First-principles data

Calculations on inward hopping of B at the Mo (110) facet (1.8 B atoms/nm², from its most stable site on the surface to that up to 2.15 Å deep) with r²SCAN+rVV10 + harmonic transition-state theory on rescaled rev-vdW-DF2 geometries and vibrations (remark: not checked against measurements) yield a log10 of the rate coefficient in 1/s at 200 °C of -0.4, a log10 of the rate coefficient in 1/s at 300 °C of 1.9 and a log10 of the rate coefficient in 1/s at 400 °C of 3.5.